Calculated properties

crystal, case, functional, remark, shortest Ti-Ru distance [Å], shortest Ti-Al distance [Å], Bader charge of the Ti solute [e], "expansion normal to the boundary, relative to the clean one [Å]"
Ti substituting for Ru at the Σ3 (112)[1-10] symmetric tilt grain boundary in CsCl-type RuAl, 2.29 solute atoms per nm², r2SCAN meta-GGA, the solute changed the boundary's structure, 2.38, 2.64, 1.29, 0.03